crystal; space group; functional; remark; total magnetic moment per atom [μB/atom]
orthorhombic Sb₂S₃; -; DFT-PBE; -; 0.00
V₃CO₃; Pm3̄m; DFT-PBE; -; 0.09
WNaKO₂F₄; P4/nmm; DFT-r2SCAN; -; 0.00
ZrCaF₆; P2₁/m; DFT-r2SCAN; -; 0.00
ThXeO₄F₄; F4̄3m; r²SCAN+rVV10; -; 0.00
Y₂EuS₄; I4̄2d; DFT-r2SCAN; the magnetic order is undecided; 1.00
rutile RuO₂; -; DFT-PBE; -; 0.00
PbBaO₃; Imma; DFT-PBE; -; 0.00
FeNbBr8; Cmcm; r²SCAN+rVV10; -; 0.00
CoRuMoO6; P42nm; r²SCAN+rVV10; -; 0.11
PdSmKO₃; C2/m; DFT-PBE; 4f moments left out; 0.00
CrMnKCl₆; R3; DFT-PBE; -; 0.89